Ca$_6$Mg$_2$N (space group Fm-3m); BEEF-vdW; density of states within about 0.2 eV of the Fermi level 0.877 states/eV per atom
Ga$_4$N$_2$AsSb (space group Pmm2); DFT-r2SCAN (remark: without LO-TO splitting); top optical phonon 624 cm⁻¹
WAlO$_4$ (space group Cmmm), uniaxial ε_[010] = +1.5%, ε$_⊥$ = 0; DFT (LDA); density of states within about 0.2 eV of the Fermi level 0.227 states/eV per atom
SrLa$_2$Te$_2$F$_4$ (space group I4/mmm), uniaxial strain ∥ [001]: +2%; DFT-PBEsol; volume 20.6 Å³ per atom
Mn2C (space group I4/mcm); mTASK; density of states within about 0.2 eV of the Fermi level 0.344 states/eV per atom; spin polarisation near the Fermi level -32.18 %; largest spin moment on one atom 3.212 μB
Hg3STe2 (space group P1); MACE-MPA-0 (machine-learned potential) (remark: doubtful: a label or description may not fit the structure that was computed); energy relative to the C2 order with 38% unlike pairs -1.940 meV/atom
LaFe$_2$BiO$_6$ (space group R-3); PET-OMat-S (machine-learned potential) (remark: not the ground state; without LO-TO splitting); top optical phonon 573 cm⁻¹
C$_{14}$H$_{10}$N$_4$O$_4$ (space group P-1); DSH; calculated smallest direct gap 6.749 eV
CoNi$_5$Si$_6$ (space group Pmm2); DFT-r2SCAN (remark: without LO-TO splitting); top optical phonon 432 cm⁻¹
MoNbS4 (space group Pmmn); mBEEF; density of states within about 0.4 eV of the Fermi level 0.474 states/eV per atom
TaNi (space group Pm-3m); DFT-PBEsol; density of states within about 0.2 eV of the Fermi level 1.315 states/eV per atom
YLu$_3$Cu$_4$C$_4$ (space group Cmmm); r2SCAN+D3(BJ); volume 14.8 Å³ per atom
Ni2CuSn (space group Fm-3m); DFT-PBEsol; energy of formation -0.17 eV per atom
C$_3$H$_6$N$_2$S (space group P2$_1$/c), P = 1 GPa; PET-OMAD-S+D3(BJ) (machine-learned potential) (remark: doubtful: the cells may differ in a second way, such as a distortion that only some of them made, so their differences needn't come from the stated change; without LO-TO splitting); top optical phonon 3351 cm⁻¹
Na$_2$AgP (space group Cmcm); DFT-PBEsol; calculated band gap 0.64 eV
NiPd$_2$Fe (space group P4/mmm); EAM (force field) (remark: without LO-TO splitting); top optical phonon 249 cm⁻¹
IrNiSi$_4$ (space group R-3m), uniaxial ε_[0001] = +1.6%, ε$_⊥$ = 0; WC; calculated band gap 0.00 eV
MoCrGaC (space group P-3m1); DFT-r2SCAN; volume 12.0 Å³ per atom
barium cuprate (BaCuO$_2$) (space group Cmmm), uniaxial strain ∥ [010]: +0.8%; PBEsol+DMFT; largest lasting moment of a d shell in the paramagnet 0.791 μB; largest instantaneous moment of a d shell 0.920 μB
Y3InS6 (space group Cmc21), -1.5% uniaxial strain along [100]; DFT-HSE06; calculated smallest direct gap 3.140 eV; energy relative to the unstrained cell 2.081 meV/atom; uniaxial stress, positive in tension -1.822 GPa
zinc tin antimonide (ZnSnSb$_2$) (space group I-42d), uniaxial strain ∥ [110]: +2.4%; HISS; calculated smallest direct gap 0.749 eV [experimental value: unstrained ZnSnSb2 (chalcopyrite, I-42d): band gap 0.4 eV (298 K)]
ordered Mg$_{0.2}$Cd$_{0.4}$Hg$_{0.4}$Te (space group Imm2), (001) plane strained biaxially by +1.5%; DFT-PBEsol (remark: doubtful: the gap is so narrow that the bands may be inverted); hole mass (harmonic mean over directions) 0.079 m_e
Ne (space group P63/mmc); RS-DDH; calculated band gap 21.11 eV [experimental value: Ne (solid, Fm-3m): band gap 21.4 eV (single crystal)]
MnFeAu$_4$Pd$_3$ (space group P-1), P-1 ordering, 100% unlike pairs; DFT-PBEsol; volume 15.3 Å³ per atom
platinum(II) bromide (PtBr$_2$) (space group Pa-3); BEEF-vdW; density of states within about 0.4 eV of the Fermi level 0.568 states/eV per atom
B2 TiRu (space group Pm-3m), +2.25% shear strain between [110] and [001]; PET-OMAD-S (machine-learned potential); energy relative to the unstrained cell 1.888 meV/atom; shear stress 1.890 GPa
Ba2IrHgN (space group P4/mmm); DFT-HSE06; density of states within about 0.2 eV of the Fermi level 0.400 states/eV per atom
Ca3YNP2 (space group Immm), +0.75% uniaxial strain along [001]; PET-OMat-S+D3(BJ) (machine-learned potential); energy relative to the unstrained cell 0.494 meV/atom; uniaxial stress, positive in tension 0.990 GPa
La$_2$PtP$_2$ (space group P6$_3$/mmc), with the lattice vectors of La$_2$PtAs$_2$; DFT-HSE06; density of states within about 0.2 eV of the Fermi level 0.084 states/eV per atom
Cr2AuSe4 (space group Fd-3m); DFT (LDA); volume 19.9 Å³ per atom
Ag$_3$Zn$_6$Ga$_2$BO$_{12}$ (space group I222), (010) plane strained biaxially by +2.25%; HSEsol; calculated band gap 1.57 eV
Rb$_2$NbBr$_2$I$_4$ (space group C2/m), uniaxial strain ∥ [100]: +1.5%; SevenNet-0 (machine-learned potential); volume 42.5 Å³ per atom